| compound | system | method | remark | result |
|---|---|---|---|---|
| C on Si's site near the interface of SiO2 on the polar faces of 4H-SiC (model 3) | 4.1 Å into the amorphous SiO2 from interface 1, the Si face, (0001), of 4H-SiC against SiO2, at a site bonded to 4 O | DFT-HSE06 | one site in one model | net spin moment, q = +1 1 μB; shortest bond length of the C atom, to O, charge state +1 1.261 Å; partial charge of the carbon atom from intrinsic atomic orbitals, charge state +1 0.83 e; max. Hirshfeld spin per atom (O, q = +1) 0.65 μB |
| O vacancy with 2 N in place of 2 O beside it near the interface of orthorhombic Hf0.5Zr0.5O2(100) on amorphous Al2O3 | 0.0 angstroms inside the Al₂O₃ (amorphous) from interface 1 | DFT-HSE06 | one site in one model | net spin moment, q = +1 1 μB; max. Hirshfeld spin per atom (N, q = +1) 0.73 μB |